Crystal  Symmetry  System  Functional  Result
CsNiO₂  P622  -  r²SCAN+U  density ρ 4.69 g/cm3; ΔE vs. competing phases 103 meV per atom
GaAs3  Pm  no spin  r²SCAN+rVV10  density ρ 5.14 g/cm3; cohesive energy of the solid 3.13 eV per atom; total DOS at the Fermi energy 0.07 per eV per atom